DFT results

At the r2SCAN level, hexagonal HfTiAsP in P6_3mc shows a density of 7.880 g/cm³, a mean distance to the nearest neighbour of 2.531 Å, a lattice constant a of 3.641 Å, a lattice constant c of 12.19 Å and a mean distance from the Ti site to its 6 nearest neighbours of 2.557 Å.
According to r2SCAN, orthorhombic Cd4Se3Te in Pmmm has a density of 6.957 g/cm³, a mean distance to the nearest neighbour of 2.848 Å, a lattice constant a of 4.080 Å, a lattice constant b of 5.801 Å, a lattice constant c of 8.211 Å and a mean distance from the Cd site to its 6 nearest neighbours of 2.897 Å.
At the r2SCAN level, monoclinic CsCdInBr2Cl4 in C2 shows a density of 3.428 g/cm³, a mean distance to the nearest neighbour of 2.687 Å, a lattice constant a of 6.903 Å, a lattice constant b of 11.68 Å, a lattice constant c of 7.965 Å and a β of the conventional cell of 93.41 °.
At the HSE06+D3 level, TaNb2Se6H3 in Cm shows a density of 7.004 g/cm³, a mean distance to the nearest neighbour of 2.286 Å, a lattice constant a of 5.874 Å, a lattice constant b of 10.17 Å, a lattice constant c of 6.975 Å and a β of the conventional cell of 106.3 °.
According to HSE06, monoclinic LaSc5O9 in Cm has a density of 4.697 g/cm³, a mean distance to the nearest neighbour of 2.093 Å, a lattice constant a of 13.77 Å, a lattice constant b of 3.261 Å, a lattice constant c of 8.161 Å and a β of the conventional cell of 101.5 °.
At the r2SCAN level, WVCSi in Pmm2 shows a density of 9.155 g/cm³, a mean distance to the nearest neighbour of 2.227 Å, a lattice constant a of 2.784 Å, a lattice constant b of 2.855 Å, a lattice constant c of 6.274 Å and a mean distance from the V site to its 2 nearest neighbours of 2.074 Å.
According to r2SCAN, hexagonal LaRhGe in P-6m2 has a density of 7.747 g/cm³, a mean distance to the nearest neighbour of 2.732 Å, a lattice constant a of 4.274 Å, a lattice constant c of 4.260 Å and a mean distance from the Rh site to its 3 nearest neighbours of 2.468 Å.
At the r2SCAN level, orthorhombic TiRuCN in Pmm2 shows a density of 7.405 g/cm³, a mean distance to the nearest neighbour of 2.096 Å, a lattice constant a of 2.756 Å, a lattice constant b of 2.894 Å, a lattice constant c of 4.920 Å and a mean distance from the Ru site to its 6 nearest neighbours of 2.153 Å.
According to r2SCAN, In2GaSb3 in P3m1 has a density of 5.555 g/cm³, a mean distance to the nearest neighbour of 2.746 Å, a lattice constant a of 4.538 Å, a lattice constant c of 11.14 Å and a mean distance from the Sb site to its 4 nearest neighbours of 2.782 Å.
According to r2SCAN, cubic LaAgAlIn in F-43m has a density of 6.916 g/cm³, a mean distance to the nearest neighbour of 3.118 Å, a lattice constant a of 7.200 Å and a mean distance from the Al site to its 8 nearest neighbours of 3.118 Å.
At the PBEsol level, BiSc3In2N6 in P3m1 shows a density of 7.310 g/cm³, a mean distance to the nearest neighbour of 2.288 Å, a lattice constant a of 3.267 Å, a lattice constant c of 16.16 Å and a mean distance from the Bi site to its 6 nearest neighbours of 2.499 Å.
According to PBEsol, SnPb3Ge8 in Cm has a density of 6.586 g/cm³, a mean distance to the nearest neighbour of 2.557 Å, a lattice constant a of 7.465 Å, a lattice constant b of 12.97 Å, a lattice constant c of 7.477 Å and a β of the conventional cell of 113.0 °.
At the PBEsol level, hexagonal LuCd2 in P6/mmm shows a density of 9.909 g/cm³, a mean distance to the nearest neighbour of 2.940 Å, a lattice constant a of 4.829 Å, a lattice constant c of 3.318 Å and a mean distance from the Lu site to its 14 nearest neighbours of 3.255 Å.
At the r2SCAN level, monoclinic PbSn2ZnSe4 in Cm shows a density of 5.984 g/cm³, a mean distance to the nearest neighbour of 2.610 Å, a lattice constant a of 16.08 Å, a lattice constant b of 4.151 Å, a lattice constant c of 7.093 Å and a β of the conventional cell of 104.5 °.
At the r2SCAN level, VNi2Al2Ga in I4/mmm shows a density of 6.476 g/cm³, a mean distance to the nearest neighbour of 2.508 Å, a lattice constant a of 3.884 Å, a lattice constant c of 19.86 Å, a mean distance from Al to its 13 nearest neighbours of 2.640 Å and a mean distance from Ga to its 13 nearest neighbours of 2.682 Å.
At the r2SCAN+D3(BJ) level, SnCl3 in C2/m (at 2 GPa) (remark: doubtful: the cells may differ in a second way, such as a distortion that only some of them made, so their differences needn't come from the stated change) shows a density of 3.354 g/cm³, a mean distance to the nearest neighbour of 2.307 Å, a shortest distance from Cl to its first shell of neighbours of 2.303 Å, a longest distance from Cl to its first shell of neighbours of 2.310 Å and a change in volume of -18.81 %.
At the r2SCAN level, orthorhombic HfNi5 in Cmmm shows a density of 10.98 g/cm³, a mean distance to the nearest neighbour of 2.490 Å, a lattice constant a of 3.644 Å, a lattice constant b of 10.71 Å, a lattice constant c of 3.655 Å and a mean distance from the Ni site to its 12 nearest neighbours of 2.556 Å.
According to r2SCAN, orthorhombic CaLaPtCu in Amm2 has a density of 7.484 g/cm³, a mean distance to the nearest neighbour of 2.869 Å, a lattice constant a of 4.313 Å, a lattice constant b of 4.083 Å, a lattice constant c of 11.03 Å and a mean distance from the Pt site to its 9 nearest neighbours of 2.994 Å.
At the r2SCAN level, orthorhombic In2GaBSb4 in Pmm2 shows a density of 5.734 g/cm³, a mean distance to the nearest neighbour of 2.535 Å, a lattice constant a of 4.290 Å, a lattice constant b of 8.607 Å, a lattice constant c of 6.254 Å and a mean distance from the Sb site to its first shell of neighbours of 2.553 Å.
According to r2SCAN, trigonal Mg6Ir2Au in P-3m1 has a density of 7.935 g/cm³, a mean distance to the nearest neighbour of 2.676 Å, a lattice constant a of 4.549 Å, a lattice constant c of 8.493 Å and a mean distance from the Au site to its 8 nearest neighbours of 2.713 Å.
According to PBEsol, Nb7Mo in P4/mmm has a density of 9.018 g/cm³, a mean distance to the nearest neighbour of 2.807 Å, a lattice constant a of 4.590 Å, a lattice constant c of 6.524 Å and a mean distance from the Nb site to its first shell of neighbours of 2.948 Å.
According to HSE06, cubic RbAu in Fm-3m has a density of 5.145 g/cm³, a mean distance to the nearest neighbour of 3.572 Å, a lattice constant a of 7.144 Å and a mean distance from the Rb site to its 6 nearest neighbours of 3.572 Å. Experimentally, RbAu (CsCl type, Pm-3m) has a density of 6.78 g/cm³.
At the r2SCAN level, tetragonal TiTaAgAl5 in P4/mmm shows a density of 6.055 g/cm³, a mean distance to the nearest neighbour of 2.732 Å, a lattice constant a of 3.864 Å, a lattice constant c of 8.663 Å and a mean distance from the Ag site to its 12 nearest neighbours of 2.851 Å.
According to HSE06, orthorhombic BaMgSe2 in Cmcm has a density of 4.457 g/cm³, a mean distance to the nearest neighbour of 2.742 Å, a lattice constant a of 4.314 Å, a lattice constant b of 14.70 Å, a lattice constant c of 7.508 Å and a mean distance from the Se site to its 2 nearest neighbours of 2.557 Å.